Calculations on rock-salt SrO (Fm-3m) (+1% biaxial strain in the (111) plane, other dimensions held) with PBEsol+D3 yield a directionally averaged hole effective mass (harmonic mean) of 0.800 m_0, an E_strain of 2.419 meV atom⁻¹ and an average in-plane stress (tensile positive) of 2.289 GPa.